r²SCAN run on Zn2Zr4S (C2/m) finished: 44 component of the elastic stiffness tensor in Voigt notation = 75.7 GPa, 55 component of the elastic stiffness tensor in Voigt notation = 56.5 GPa, 66 component of the elastic stiffness tensor in Voigt notation = 84.7 GPa, 15 component of the elastic stiffness tensor in Voigt notation = -4.6 GPa, 25 component of the elastic stiffness tensor in Voigt notation = 6.6 GPa, 35 component of the elastic stiffness tensor in Voigt notation = -5.5 GPa
HSE run on nesquehonite (MgCO3·3H2O) finished: theoretical smallest valence-to-conduction band separation at the same k-point = 7.12 eV, bandgap calculated with spin–orbit coupling (SOC) = 7.10 eV
r²SCAN run on AlAg4Mg3 (R-3m) finished: Bader volume averaged over Mg sites = 6.1 Å3, Bader volume averaged over Ag sites = 26.9 Å3, Bader volume averaged over Al sites = 13.4 Å3
r²SCAN+rVV10 run on Sr5Br8Cl2 (P4/n) finished: d_NN(Sr–Cl) = 2.97 Å, d_NN(Sr–Br) = 3.10 Å